DFT results

Calculations on Cd5 Hg1 S3 Te3 [Cm, #8] with DFT (r2SCAN) yield a lattice constant a of 16.31 Å, a unit-cell edge length b of 4.417 Å, a unit-cell edge length c of 10.44 Å, a crystallographic density Dx of 5.696 g/cc, a nearest-neighbor distance averaged over all atoms of 2.629 Å and a β (conventional cell) of 105.7 deg.